crystal	symmetry	method	result
As2TeSe2	C2/m	r²SCAN+rVV10	bulk modulus 27 GPa
vanadium tungsten carbide (VW2C2)	#166	Ziman's formula (on r²SCAN's electron-phonon coupling, with PBEsol's spin-orbit correction)	rise of the phonon-limited resistivity with temperature at 300 K in r2SCAN, with any correction for spin-orbit coupling 0.391 % per K